compound; space group; case; method; result
diamond cubic Si; Fd-3m; Au on Si's site next to interstitial C, charge -2, Cs symmetry, atom: the defect's C, with 3 Si as neighbours; r2SCAN; "highest single-atom vibrational wavenumber with all other atoms frozen 921 cm-1; middle principal Einstein frequency of the atom with the rest of the lattice held fixed 611 cm-1; lowest vibrational wavenumber from the single-atom partial Hessian (all other atoms frozen) 308 cm-1"
monoclinic HfO2; P21/c; interstitial Li, charge +1, C1 symmetry, atom: the defect's Li, with 5 O and 2 Hf as neighbours; PBEsol at r2SCAN's lattice; highest single-atom vibrational wavenumber with all other atoms frozen 689 cm-1
β-silicon nitride; -; point defect Siᵢ, charge -3, C3h symmetry, atom: the defect's Si, with 3 Si and 3 N as neighbours; PBEsol at r2SCAN's lattice; highest single-atom vibrational wavenumber with all other atoms frozen 429 cm-1
4H-silicon carbide; P6₃mc, no. 186; Cl_{C}–C_{Si} center, 4H polytype, charge +1, Cs symmetry, atom: the defect's C, with 3 C as neighbours; r2SCAN; "highest single-atom vibrational wavenumber with all other atoms frozen 737 cm-1; middle principal Einstein frequency of the atom with the rest of the lattice held fixed 732 cm-1; lowest vibrational wavenumber from the single-atom partial Hessian (all other atoms frozen) 508 cm-1"